Computed values

Formula & Space group & System & Theory & Remark & Result \\
\hline
SiMe3(NMe2) adsorbed on bare Au(111) & - & coverage 0.86 per nm², intact & r²SCAN+rVV10 & the real surface's reconstruction is left out & E_def,surf 0.05 eV; E_def(adsorbate) 0.13 eV; interaction term of the adsorption energy, with adsorbate and surface in their deformed geometries -1.18 eV; nonlocal dispersion contribution to the adsorption energy -0.64 eV \\
iridium monosilicide (IrSi) & Pnma & MnP-type structure, axes b < a < c, in tension along [010], other stresses relaxed & DFT (r2SCAN) & past the first instability in r2SCAN & [100] lateral strain at a longitudinal tensile strain of 17.5% -3.1 %; [100] lateral strain at a longitudinal tensile strain of 20% -3.3 %; [100] lateral strain at a longitudinal tensile strain of 22.5% -3.5 %; [100] lateral strain at a longitudinal tensile strain of 25% -3.7 %; [100] lateral strain at a longitudinal tensile strain of 26.1% -3.6 %; [100] lateral strain at a longitudinal tensile strain of 27.5% -3.5 % \\
amorphous In-Zn oxide (In:Zn = 2:1) & - & O atom (bonded to 2 In and 2 Zn; 2.80 Å from the defect) at an O vacancy holding one H (charge -1; as H on metal; the missing O was bonded to 2 In and 2 Zn; nearest metals Zn at 1.8 Å, In at 1.8 Å, Zn at 2.3 Å, In at 2.3 Å and Zn at 3.3 Å) & DFT (r2SCAN) & such values missed their lab check; a learned potential made the glass; the structure isn't a minimum in HSE06; it may ionize in a larger cell; metals trap two of the electrons, and in HSE06 such forms are almost never as stable as charge +1 & ¹⁷O quadrupolar coupling constant C_Q -1.69 MHz; EFG asymmetry parameter η 0.83 \\
titanium monosilicide (TiSi) & Pnma & Ag impurity, rich limits set by the pure elements or spontaneous vacancies, ignoring other compounds & RPBE on r²SCAN geometries & the same calculation in r2SCAN missed its lab check & equilibrium Ea for Ti-vacancy-assisted diffusion from the ground-state site, Ti-rich 8.12 eV; activation energy for Ti-vacancy-mediated diffusion at equilibrium under Si-rich conditions, referenced to the most stable site 4.31 eV \\
copper dialuminide (CuAl2) & I4/mcm & antimony atoms randomly occupying aluminum lattice sites, 11.9 per 100 lattice sites, or 18% of the Al sites & DFT (PBEsol) & not fully relaxed & shortest Sb–Sb distance 2.88 Å; d_min(Sb–Cu) 2.55 Å; d_min(Sb–Al) 2.69 Å; shortest Cu–Cu distance 2.42 Å; d_min(Cu–Al) 2.45 Å; shortest Al–Al distance 2.60 Å \\
first intermediate in the aqueous cleavage of the Si-Si bond of Si(OH)3-SiH(SiH3)2 (a cluster model of silicon) by HF & - & 3 further explicit waters, etchant at 1 mol/L, associative path; at this point: adduct & B3LYP-D4/C-PCM & - & d(Si–Si) for the bond to the leaving group 2.353 Å; d(Si–F) of the new bond 1.761 Å; angle θ between the newly formed bond and the bond to the leaving group (LG) 88 ° \\
α-cristobalite SiO2(101) with a single-silanol surface concentration of 4.9 × 10¹⁴ cm⁻² & - & reaction O-SiF3* + H2O → O-SiF2(OH)* + HF (co-reactant's ligand exchange; following O-H* + SiF4 → O-SiF3* + HF; the grafted Si is bonded to one O of the surface), 1.63 nm² cell & transition-state theory on rev-vdW-DF2//r²SCAN+rVV10 & r2SCAN+rVV10 missed its lab check on barriers; a higher saddle may lie on the way; the products lie above the transition state & base-10 logarithm of the forward reaction rate (s⁻¹ per vacant site) for the gaseous reactant at 1 Torr and 100 °C 0.5; base-10 logarithm of the forward reaction rate (s⁻¹ per vacant site) for the gaseous reactant at 1 Torr and 200 °C 0.4; base-10 logarithm of the forward reaction rate (s⁻¹ per vacant site) for the gaseous reactant at 1 Torr and 300 °C 0.4; base-10 logarithm of the forward reaction rate (s⁻¹ per vacant site) for the gaseous reactant at 1 Torr and 400 °C 0.4; log10 k for the surface reaction of the adsorbed reactant (k in s⁻¹, 100 °C) 3.0; log10 k for the surface reaction of the adsorbed reactant (k in s⁻¹, 200 °C) 4.7 \\
wurtzite aluminum nitride & P6_3mc & Zr_Al center, charge -1, spin 1, about C3v symmetry, nucleus: Zr with 5 N at 2.14 to 2.66 Å, part of the defect and with the most spin & DD-PBE0 on HSE06 geometries & hardly checked against measurements for such a metal; much of the isotropic part may be the PAW potential's error; the isotropic part is numerically unsure by about 3 MHz; the orbital term is left out, and may be large; the isotropic part lacks core polarization & ⁹¹Zr Fermi contact term A_iso 85.1 MHz \\
rutile GeO2 & P42/mnm & Sc on Ge's site, charge 0, spin 1/2, about Cs symmetry, nucleus: O with 2 Ge at 1.82 to 1.84 Å and 1 Sc at 2.02 Å, 2.86 Å from the atom with the most spin, mean of 2 alike & PBEsol on HSE06 geometries & - & isotropic ¹⁷O hyperfine constant A_iso -1.67 MHz; anisotropic part b of the ¹⁷O hyperfine interaction (A∥ = a_iso + 2b) -4.01 MHz; atomic spin population (Voronoi partitioning) 0.024 electrons \\
nickel (Ni) & Fm-3m & open ledge with line direction [11-2] on the (111)-oriented surface, unreconstructed, one layer high, from the vicinal (132) surface with terraces 4.9 Å wide, for the Ni atom with 8 neighbours within 2.94 Å & DFT (PBEsol) & - & outward relaxation perpendicular to the vicinal surface relative to the bulk-terminated position -0.08 Å; mean bond strain with respect to the bulk crystal -1.3 %; occupied d-band center relative to the Fermi level -1.78 eV; on-site magnetic moment m 0.73 Bohr magnetons \\
gas-phase abstraction Ir(cod)Cp + H → Ir(cyclo[CH2CH2CHCHCH2CHCHCH])Cp + H2 & - & cod: 1,5-cyclooctadiene & ωB97X-D3(BJ) & - & Hirshfeld atomic charge of iridium in product 1 0.19 e; newly formed H–H bond length in the second product 0.76 Å; H–H Mayer bond order (newly formed bond, second product) 1.00 \\
In-Ga-Zn oxide (amorphous, 10:1:1 metal atomic ratio) & - & In atom (bonded to 5 O; 3.43 Å from the defect) at an O vacancy holding two H (charge +2; as one H on metal and a hydroxyl; the missing O was bonded to 2 In and 1 Ga; nearest metals Ga at 1.8 Å, In at 2.0 Å, In at 2.3 Å, In at 3.2 Å and In at 3.5 Å) & LAK on r²SCAN geometries & such values missed their lab check, which had only other elements; a learned potential made the glass & nuclear quadrupole interaction constant C_Q(¹¹⁵In) -140 MHz \\
decomposition of SiBr3I* into SiBr3* and I* over the Mo/Si-terminated (110) facet of MoSi2 in its tetragonal phase & - & - & optB88-vdW//rev-vdW-DF2 & not checked against measurements & ΔE of reaction with adsorbates at infinite separation -0.56 eV \\
Si(001) with an overlayer of Si4O5N2 & - & O atom (bonded to 2 Si at 1.64 Å with an angle of 166°; 2.2 Å from the defect's centre; 0.4 Å into the amorphous Si4O5N2 from the interface) at an N vacancy (charge 0; spin moment 1 μB; 0.4 Å into the amorphous Si4O5N2 from the interface) in a stack & r²SCAN ΔSCF on HSE06 geometries & atoms' shifts narrowly missed their lab check; one small model of the interface; the mean of any spin-split line & O 1s binding energy shift relative to the average inside the defect-free amorphous Si4O5N2 -0.66 eV \\
monoclinic HfO2(001) after amination, with bridge-bonded NH2 at 3.8 nm⁻² and bridge-bonded OH at 3.8 nm⁻² & - & C atom (in C4F5; bonded to 2 F and C; C-F 1.32 Å, C-C 1.33 Å) of reacted hexafluorobutadiene (split into C4F5 (on O) and F (on Hf)), coverage 0.95 per nm² & r²SCAN+rVV10 & the surface is metastable, as it has a lower form; other products may be lower & height relative to the topmost heavy atom of the surface before adsorption 2.8 Å \\
9-cation-layer α-Ga2O3(10-10) slab (corundum, R-3c) in vacuum & - & indexed on a 5.0 × 5.0 × 13.4 Å cell, bare & r²SCAN on r²SCAN+rVV10 geometries & not checked against measurements & E_surf (mean of both faces) 1.77 J m⁻²; excess energy over the bulk β (C2/m) phase 440.1 meV per cation; parent-phase energy relative to β (C2/m) 28.6 meV per cation; abs. face-to-face vacuum-level offset 0.02 eV \\
interstitial C at the coincidence interface of C54 TiSi2(001) with bcc Ta(110) & - & one solute atom per 1.18 nm², matched at 6:15 surface cells, rotated by 10.7°, Ta strained by 1.6% and 0.2%, with a the shortest axis and c the longest & RPBE & the same calculation in r2SCAN missed its lab check; an idealized interface, with no sites tried inside the Ta; on the faces it's nearly two separate defects; the conductor would break within itself first & change in ideal work of separation per segregant atom, Rice-Wang thermodynamic model, segregant on the TiSi2 fracture surface (negative if embrittling) 0.84 eV \\
a-Si:H with 10 at.% H (H12Si108 model) & - & reaction Si-Si + CH3OH → Si-OCH3 + H-Si of one molecule with one Si-Si bond, at one 2.29 Å bond picked as typical, with the attacked Si bonded to 2 H and 2 Si, and the leaving Si to 4 Si at angles of 101°, 103° and 132° to the bond & r²SCAN+rVV10 & a learned potential made the glass & calculated supercell bandgap at the Γ point prior to insertion of the molecule 1.36 eV; calculated Γ-point electronic gap of the cell in the initial state (molecule in place, not yet reacted) 1.31 eV \\
amorphous Ti54Al36N10 (a-Ti54Al36N10) & - & melt-quenched & DFT (PBEsol) & a learned potential made the glass & electronic DOS N(εF) per atom 0.83 states/(eV atom) \\
Ti-on-In substitutional defect near the amorphous HfO2/amorphous In3GaZn2O8 heterointerface & - & 0.9 Å into the amorphous In3GaZn2O8 from interface 2, at a site bonded to 6 O & hybrid DFT (HSE06) & one site in one model; shallow levels aren't counted & charge state stable throughout the band gap of amorphous In3GaZn2O8 1 e \\
P63mc GaN containing 1.2×10²¹ cm⁻³ of F_N substitutional defects (2.78% of N sites) & - & periodic array of neutral dopants, at the undoped r2SCAN lattice, site symmetry m, no spin-orbit coupling & TASK on r²SCAN geometries & not checked against measurements; another form is close in energy, and other methods may prefer it & calculated VBM-referenced mean energy of the in-gap impurity band (IB) 1.41 eV; calculated lower edge of the in-gap impurity band relative to the VBM 1.07 eV; calculated E_top − E_VBM for the impurity band in the gap 1.50 eV; degree of filling of the impurity band in the forbidden gap 100 %; percentage fluorine character of the dopant-induced band in the gap 9 %; contribution from the neighbours of F to the impurity band in the band gap 40 % \\
transition state of the gas-phase addition MoO2(acac)2 + HCHO → Mo(HCOO)(acac)2(OH) & - & triplet path, step 2 of 2; acac: acetylacetonate & ωB97X-D3(BJ) & - & d(H–C) for the bond broken by the reaction 1.35 Å; H-C Mayer bond order (bond broken by the reaction) 0.54; H-O bond distance (bond that forms during the reaction) 1.41 Å; H–O Mayer BO (bond made in the reaction) 0.28; C-O bond distance (bond that forms during the reaction) 1.38 Å; C–O Mayer BO (bond made in the reaction) 0.93 \\
an extra Ga atom in amorphous Ru70Ta30 & - & relaxed from the largest voids, mean over sites & PBEsol on r²SCAN geometries & not checked against measurements; a learned potential made the glass & solution energy relative to bulk Ga -0.54 eV \\
reaction of Si(OSiH3)F2–OSiH3 (model compound for SiO2) with H3PO4 and the H3O⁺ ion that cleaves the Si–O linkage in water & - & 3 further explicit waters, etchant at 1 mol/L, its parts already together, associative path & r²SCAN-D4/SMD//B3LYP-D4 & this method missed its lab check & activation free energy at 25 °C (largest rise from the reactants or any earlier minimum) 70.6 kJ/mol; per-bond log10 TST rate (rate in s⁻¹) for 1 M preassociated etchant at T = 25 °C 0.4 \\